DFT results

With r2SCAN, we obtain for monoclinic ZnHgBe2Se4 (space group Cm, #8) a mh* (harmonic average over directions) of 0.375 m0.